| Compound | Space group | Functional | Result |
|---|---|---|---|
| MgV2O5 | Cmcm | r2SCAN+U | lowest optical phonon frequency 99 cm^-1 |
| Sr2CoTeO6 | R-3 | r2SCAN+U | lowest optical phonon frequency 46 cm^-1 |
| SnVO4 | I4_1md | r2SCAN+U | lowest optical phonon frequency 93 cm^-1 |
| Mn2O(BO3) | P21/c | r2SCAN+U | lowest optical phonon frequency 84 cm^-1 |
| CaGa2O4 | P21 | r2SCAN+rVV10 | lowest optical phonon frequency 76 cm^-1; highest zone-centre vibrational frequency including the LO shift 805 cm^-1; combined spectral width of the hyperbolic regions 427 cm^-1; frequency of the softest polar mode 76 cm^-1 |
| In2V2O7 | C2/m | r²SCAN | lowest optical phonon frequency 122 cm^-1 |
| LaBi3Te6 | R3m | r2SCAN+rVV10 | lowest optical phonon frequency 16 cm^-1; highest zone-centre vibrational frequency including the LO shift 167 cm^-1 |
| Dy3GaO6 | Cmc21 | r2SCAN+rVV10 | lowest optical phonon frequency 76 cm^-1; highest zone-centre vibrational frequency including the LO shift 690 cm^-1; combined spectral width of the hyperbolic regions 275 cm^-1; frequency of the softest polar mode 115 cm^-1 |
| Bi3AsTe6 | R3m | r2SCAN+rVV10 | lowest optical phonon frequency 12 cm^-1; highest zone-centre vibrational frequency including the LO shift 175 cm^-1 |
| BaBi3Fe3TiO12 | R3 | r2SCAN+U | lowest optical phonon frequency 48 cm^-1 |
| Mg3BiSb | P3m1 | r2SCAN+rVV10 | lowest optical phonon frequency 68 cm^-1; highest zone-centre vibrational frequency including the LO shift 250 cm^-1 |
| Fe2O(PO4) | C2/c | r2SCAN+U | lowest optical phonon frequency 100 cm^-1 |